[r²SCAN] RbKAu [Pnma, orthorhombic]: density = 4.37 g/cm³, cohesive energy = 1.87 eV/atom, states at Fermi level = 0.812 per eV per atom
[r²SCAN] Mg3Ti2B10 [P6/mmm]: logarithmic mean energy of the phonons that couple in r2SCAN = 61.7 meV, London penetration depth without defects in r2SCAN = 51 nm, coherence length without defects in r2SCAN = 386 nm, spread of the superconducting gap over the Fermi surface in r2SCAN = 266 %, product of λ and the phonons' mean square energy in r2SCAN = 1942 meV²
[r²SCAN] gamma-cuprous bromide [F-43m, cubic]: formation energy = -0.33 eV/atom; vs lab value: formation enthalpy -0.544 eV/atom (single crystal, 298.15 K)
[r²SCAN] KSnGeH [R3m, rhombohedral]: formation energy = -0.19 eV/atom
[r2SCAN+rVV10] alpha-antimony tritelluride: theoretical band gap = 0.29 eV; vs lab value: band gap 0.3 eV (rhombohedral)
[r²SCAN] tungsten monoboride (WB) [Pnma, orthorhombic]: net magnetic moment = 0.00 μB/atom
[r2SCAN+rVV10] RbTl2BrCl2 [P4/mmm]: volume = 29.1 Å³/atom
[r²SCAN] Th2Os3Al9 [Cmcm, orthorhombic]: mean linear thermal expansion at 300 K in the full quasi-harmonic approximation by r2SCAN = 8.3 10⁻⁶/K, share of the positive part of the expansion at 300 K that modes with a negative Grüneisen parameter cancel, by r2SCAN = 0.0 %